Simulation summary

r2SCAN gives Al<sub>5</sub>Au<sub>4</sub>Zn<sub>3</sub> (P-43m) a formation enthalpy of -0.35 eV/atom. r²SCAN+D4 gives Ga2SeS (Pnma) a formation enthalpy of -0.72 eV/atom. r²SCAN+rVV10 predicts that In<sub>3</sub>Li (Pm-3m) has a formation enthalpy of -0.19 eV/atom. r2SCAN predicts that Ba2La3P3H4 (I4/mmm) has a formation enthalpy of -1.20 eV/atom. r2SCAN gives FeIr<sub>7</sub> (P4/mmm) a formation enthalpy of -0.03 eV/atom. r2SCAN gives RbTiF5 (P4/m) a formation enthalpy of -3.57 eV/atom. r2SCAN predicts that half-Heusler BiLiMg (F-43m) has a formation enthalpy of -0.54 eV/atom. r2SCAN gives LiYCu2P2 (P-3m1) a formation enthalpy of -0.91 eV/atom. r2SCAN gives InMg<sub>2</sub>O<sub>6</sub>Sb (R3) a formation enthalpy of -2.25 eV/atom. r2SCAN gives ScRhP (P-62m) a formation enthalpy of -1.39 eV/atom. r2SCAN gives AuPt (R-3m) a formation enthalpy of 0.03 eV/atom. r2SCAN gives Al<sub>3</sub>Li<sub>2</sub>MgPt<sub>2</sub> (P-4m2) a formation enthalpy of -0.84 eV/atom.